When AlGa₆La₈Tl in Fmm2, #42 is calculated with PET-MAD-S 1.6 (machine-learned potential), the formation energy is -0.6 eV per atom.
We ran PBEsol+DMFT on Hf₂O₈TiV in C222, #21 and found that its largest lasting moment of a d shell in the paramagnet is 0.985 μB and its largest instantaneous moment of a d shell is 1.535 μB.
When In₄SbSe₃ in I4/mmm, #139 (+0.5% equibiaxial strain in (001)) is calculated with r2SCAN, the volume is 26 Å³ per atom.
When Ni2SSe2 in R-3m is calculated with PBEsol+DMFT, the largest lasting moment of a d shell in the paramagnet is 0.149 μB, the largest instantaneous moment of a d shell is 1.096 μB and the mass enhancement of the quasiparticles is 1.296.